DFT results

Task: estimate the rev-vdW-DF2//r2SCAN+rVV10 result for SiH3 adsorbate on a hydroxylated monoclinic HfO2(-111) surface with terminal and bridging OH coverages of 2.3 and 2.3 per nm², respectively (molecular adsorption, coverage 0.76 nm⁻²) (remark: not checked against measurements).
Answer: adsorption energy E_ads (negative = exothermic) -0.86 eV

Task: estimate the PBEsol ΔSCF on r2SCAN+rVV10 geometries result for an F atom (bonded to Hf; F-Hf 1.90 Å; one of 2 alike) of intact adsorbed HfF4 on amorphous SiO2 surface at a coverage of 4.1 Si-CH3 groups per nm² (coverage 0.69 × 10¹⁴ cm⁻²) (remark: its lab check passed, but had no case like this; one small patch, and a learned potential made the glass).
Answer: F 1s XPS peak position on a binding-energy scale zeroed at the adsorbate-free surface's vacuum level and calibrated with one measured line 689.81 eV

Q: What does ωB97X-D3(BJ) give for gaseous GaH(NMe2) (name: (dimethylamido)hydridogallium)?
A: The gallium–hydrogen distance (centre to ligand) is 1.593 Å, the gallium–nitrogen distance is 1.829 Å and the θ_H-Ga-N is 116 deg.

Task: estimate the ωB97M-V//PBE0-D3(BJ) result for the gas-phase reaction Al(CH3CH(CH2)CH3)2Cp → Al(CH3CH(CH2)CH3)(CH3CHCH2)Cp + CH3 (remark: not checked against measurements).
Answer: 298 K enthalpy of reaction 337.0 kJ/mol

Task: estimate the DFT (r2SCAN) result for a N–N defect pair (N_i–N_i) in Si (charge 0, C2h symmetry, local vibrational mode: the 4th highest of 8, shared by the defect's N and N).
Answer: kinetic energy distribution (KED) fraction for one of the two N atoms in the defect 0.36, mode kinetic energy fraction on the second of the defect's two N atoms 0.36, mode KE fraction on one Si at 1.73 Å from defect N (higher of 2 values) 0.13, fraction of the mode's kinetic energy on a Si atom 1.73 Å from the defect's N atom (smaller fraction of 2 such atoms) 0.13 and angular deviation from ⟨100⟩ of the motion of one atom of the defect's nitrogen pair 24 deg

Q: What does rev-vdW-DF2//r2SCAN+rVV10 give for an inhibitor layer of aniline (bound by aniline → aniline*) on amorphous Al2O3 with a surface F density of 7.2 nm⁻² (slab cell with a surface area of 1.11 nm²) (remark: r2SCAN+rVV10 missed its lab check on layers' densities and losses; one more molecule would fit; one patch of a glass that a learned potential made; the slab has a lower form)?
A: The saturation density of molecules, until sites are exhausted or further molecules bind over 0.5 eV more weakly than the first is 0.9 molecules per nm².

Task: estimate the scalar-relativistic PBE0 result for a neutral I atom interacting with a neutral Hf atom in vacuum (pair energy minus the sum of the isolated-atom energies, lowest state found) (remark: not checked against measurements; lacks spin-orbit coupling, which matters here).
Answer: E_int at R = 1.8 Å 10.29 eV, E_int at R = 2 Å 2.277 eV, E_int at R = 2.2 Å -1.477 eV and E_int at R = 2.4 Å -3.074 eV

Q: What does transition-state theory on r2SCAN+rVV10 give for the reaction [C11H19O2]* + HfCp(NMe2)3 → NMe2* + [C11H19O2]Hf(C5H5)(NMe2)2 (HfCp(NMe2)3 = (cyclopentadienyl)tris(dimethylamido)hafnium) at a full inhibitor layer of 2,2,6,6-tetramethyl-3,5-heptanedione (enol) (bound by Hthd + NH2* → C11H19O2* + NH3; 1.7 per nm²) on amorphous Si3N4 with 4.3 NH2 and 4.3 NH per nm² (1.16 nm² cell, gas at 10 Pa) (remark: not checked against measurements; from a constrained structure, not a true saddle; its edge-sharing tetrahedra may be unusually reactive; one patch of a glass that a learned potential made; the slab has a lower form; with estimated vibrations)?
A: The lg(A/s⁻¹) for the forward reaction of the adsorbed reactant, T = 250 °C is 11.0 and the log10[k(250 °C)/s⁻¹] for the adsorbed precursor state reacting is -61.8.